Calculated properties

At the SevenNet-0 (machine-learned potential) level, tetragonal NiPt$_{6}$Ge (space group P4/mmm, #123) shows a formation energy per atom of -0.17 eV per atom.
At the r2SCAN level, tetragonal CdZn$_{3}$S$_{2}$Te$_{2}$ (space group P$\bar{4}$m2, #115) (remark: doubtful: it includes the strain energy of another functional's geometry) shows a formation energy per atom of -0.68 eV per atom.
At the PBE level, RuNi2Co3 (space group P3m1) shows a formation energy per atom of 0.08 eV per atom.
According to PBE, tetragonal LaNi$_{2}$Ge$_{2}$ (space group I4/mmm, #139) (remark: doubtful: it includes the strain energy of another functional's geometry) has a formation energy per atom of -0.62 eV per atom.
According to MACE-MPA-0 (machine-learned potential), tetragonal Hf$_{2}$GeTiO$_{8}$ (space group P$\bar{4}$2m, #111) has a formation energy per atom of -3.08 eV per atom.
At the SCAN level, trigonal PtNiCu$_{3}$ (space group P3m1, #156) (remark: doubtful: it includes the strain energy of another functional's geometry) shows a formation energy per atom of 0.14 eV per atom.
According to PBEsol, monoclinic Ta$_{2}$Nb$_{2}$TiN$_{5}$ (space group C2/m, #12) has a formation energy per atom of -1.33 eV per atom.
According to LDA, monoclinic GeSnO$_{2}$ (space group P2$_{1}$/m, #11) (remark: doubtful: it includes the strain energy of another functional's geometry) has a formation energy per atom of -1.43 eV per atom.